First-principles data

Within r2SCAN, Zn4AlO5 (I-4) is found to have a K0 of 145 GPa.
Cu5S2Cl3 (Cm) was studied in r2SCAN, where its K0 equals 56 GPa.
Within r2SCAN, Ca2HgAs2 (Cmc21) is found to have a K0 of 47 GPa.
Ba3SnTe (Pnma) was studied in r2SCAN, where its K0 equals 22 GPa.
SrLaC4 (Imma) was studied in r2SCAN, where its K0 equals 74 GPa.
Os3Ge4As3 (Im-3m) was studied in r2SCAN+rVV10, where its K0 equals 182 GPa.
Measurements on V2O5 (Pmmn) find a bulk modulus of 50 GPa. Within r2SCAN+U, vanadium pentoxide (P21/c) is found to have a K0 of 33 GPa.
CoNi (R-3m) was studied in r2SCAN, where its K0 equals 224 GPa.
Li2Pt3 (P63/mmc) was studied in r2SCAN, where its K0 equals 146 GPa.
WMn3B4 (Amm2) was studied in r2SCAN, where its K0 equals 226 GPa.
Within r2SCAN+rVV10, La3Ac4Po8 (R-3m) is found to have a K0 of 44 GPa.
Within r2SCAN, Mn3Fe4Co8Ga (P4/mmm) is found to have a K0 of 195 GPa.
Within r2SCAN+rVV10, Rb2MgHgCdTe4 (I222) is found to have a K0 of 20 GPa.
Sb4TeSe5 (P21) was studied in r2SCAN+rVV10, where its K0 equals 19 GPa.
Within r2SCAN, LuNiC2 (Amm2) is found to have a K0 of 178 GPa.
Ca2MgMoO6 (P21/c) was studied in r2SCAN+U, where its K0 equals 149 GPa.